Computed values

Task: estimate the DFT (r2SCAN) result for V_Ir× (next to 2 Ir and 10 Ni) in Ir3Ni5 (space group No. 65) (simulation box of 32 atoms).
Answer: mean outward relaxation of the nearest neighbours around the defect -0.028 Å and greatest distance moved by any host atom 0.039 Å

Q: What does DFT (r2SCAN) give for a neutral Zn vacancy in MgCd2ZnSe4 (space group Pm) (32-atom cell)?
A: The mean outward relaxation of the nearest neighbours around the defect is -0.008 Å and the greatest distance moved by any host atom is 0.208 Å.

Task: estimate the DFT (r2SCAN) result for a neutral Hf vacancy (site 3 of 3) in Hf5Ti2C7 (space group P-1) (42-atom cell).
Answer: mean outward relaxation of the nearest neighbours around the defect 0.123 Å and greatest distance moved by any host atom 0.134 Å

Q: What does DFT (r2SCAN) give for a neutral Fe-on-Sn antisite in FeRh2Sn (space group I4/mmm) (32-atom cell)?
A: The mean outward relaxation of the nearest neighbours around the defect is -0.059 Å and the greatest distance moved by any host atom is 0.067 Å.